Computed values

| Crystal | Symmetry | System | Method | Remark | Result |
|---|---|---|---|---|---|
| RuBiPb | Fdd2, No. 43 | - | DFT-PBEsol | - | atomic volume 23.8 Å^3/atom |
| defect wurtzite HC₂N₃ (110) surface | - | 11.6 Å film | DFT-r2SCAN | - | conduction band minimum below the vacuum level 3.45 eV |
| Ca5Si2Bi | Fmmm | neutral Ca interstitial, 32-atom cell, from the pure elements | DFT-PBEsol | - | E_f 2.46 eV |
| LaIrSbO | P4/nmm, No. 129 | - | DFT-r2SCAN | - | lattice constant a 4.221 Å; unit cell dimension c 9.022 Å; ρ_calc 9.686 g/cm³; ⟨dNN⟩ 2.505 Å; minimum atomic pair distance r_min 2.406 Å |
| MoCoP | Pnma | (100) surface, 5.7 Å film | DFT-HSE06 | doubtful: it includes the strain energy of another functional's geometry | surface energy 3.24 J/m^2 |
| ScAl₅N₆ | P3m1, No. 156 | neutral nitrogen vacancy (V_N) (site 2 of 6), 48-atom cell | DFT-HSE06 | - | theoretical largest gap near EF 1.344 eV; theoretical energy gap between occupied and unoccupied states 0.794 eV; net spin magnetic moment per cell 1 Bohr magnetons; max. atomic spin moment ms 0.088 Bohr magnetons |
| VWBC | Pm, No. 6 | - | DFT-PBEsol | - | N(E) within ~0.4 eV of EF 0.497 states/eV per atom |
| MgVO₃ | Cmcm, No. 63 | zinc incorporated on the vanadium sublattice (Zn_V), 25% Zn | DFT-r2SCAN | - | lattice constant a 5.154 Å; b-axis lattice constant 10.06 Å; unit cell dimension c 5.063 Å; mean dopant–nearest-neighbour distance 1.819 Å; atomic volume change ΔΩ/Ω0 -6.139 % |